DFT results

compound	space group	case	method	metastable (−2/−1) level relative to the valence band maximum [eV]	metastable (−2/−1) level's depth below the conduction band minimum [eV]
polar orthorhombic HfO2	#29	lanthanum-strontium pair (La_{Hf}–Sr_{Hf})	HSE06	1.51	4.58